| crystal | symmetry | system | functional | volume [Å³/atom] |
|---|---|---|---|---|
| Al₃BP₃As | Pmm2 | under biaxial strain of -0.75% in the (001) plane | MACE-MPA-0 (machine-learned potential) | 18.8 |